Computed values

[r²SCAN on HSE06 geometries] monoclinic HfO2 (P21/c), S on O's site next to Ti on Hf's site, charge -2, spin 1, on the O site with 3 Hf at a mean 2.08 Å, about C1 symmetry: net spin on all the Hf atoms = 0.21 electrons, net spin on all the O atoms = 0.29 electrons, net spin on all the S atoms = 0.03 electrons, net spin on all the Ti atoms = 1.48 electrons